## GeNi2Sc2 (#71)
r2SCAN results
density of states within about 0.2 eV of the Fermi energy: 0.700 states/eV per atom

## A15 Nb3Rh
AM05 results
density of states within about 0.2 eV of the Fermi energy: 0.781 states/eV per atom

## Fe4TaTi (#216), keeping the HfTiFe4 lattice
r2SCAN results
remark: doubtful
density of states within about 0.2 eV of the Fermi energy: 0.698 states/eV per atom
spin polarisation in the vicinity of the Fermi level: -11.61 %
maximum spin magnetic moment on a single atom: 2.514 μ_B

## FeMnNb4Ta4 (#65), +2.4% strain applied along the [010] axis
r²SCAN+SOC results
density of states within about 0.2 eV of the Fermi energy: 0.691 states/eV per atom
uniaxial stress (tension positive): 5.125 GPa

## ZrTaSi (I4/mmm), +1.5% shear strain between [001] and [100]
r2SCAN results
density of states within about 0.2 eV of the Fermi energy: 0.472 states/eV per atom
E_strain: 1.171 meV atom⁻¹
shear component of the stress tensor: 1.377 GPa

## AuRu (#129), keeping the NiAu lattice
PBEsol results
density of states within about 0.2 eV of the Fermi energy: 0.901 states/eV per atom
mean Fermi velocity ⟨v_F⟩: 3.751 10⁵ m/s

## BaSr2Y (#123)
HSE06 results
density of states within about 0.2 eV of the Fermi energy: 0.990 states/eV per atom
mean Fermi velocity ⟨v_F⟩: 1.918 10⁵ m/s

## HfTa2CN2 (I4mm)
r²SCAN+D3(BJ)+SOC results
density of states within about 0.2 eV of the Fermi energy: 0.257 states/eV per atom